PBE gives CaF2-type PtGa2 (-0.8% (001) biaxial strain) a near-Fermi-level density of states (DOS, window half-width ≈ 0.2 eV) of 0.414 states/eV per atom, a mean Fermi speed of 9.922 10⁵ m/s, a strain-induced change in total energy of 0.427 meV atom⁻¹ and a ⟨σ∥⟩ (tension positive) of -0.564 GPa.
r2SCAN+rVV10 gives Ge2 Ru2 Th1 (I4/mmm, #139) (uniaxially strained by +1.6% along [110]) a near-Fermi-level density of states (DOS, window half-width ≈ 0.2 eV) of 0.427 states/eV per atom.
PBEsol+SOC gives Ge1 Ir2 Pd2 Si3 (Pm, #6) a near-Fermi-level density of states (DOS, window half-width ≈ 0.2 eV) of 0.193 states/eV per atom.
PBE gives Mn3Pd2Ni2 (R3m) (remark: not the ground state; doubtful) a near-Fermi-level density of states (DOS, window half-width ≈ 0.2 eV) of 1.461 states/eV per atom, a spin polarization around the Fermi energy of -40.62 % and a largest single-site spin moment (m_max) of 2.352 Bohr magnetons.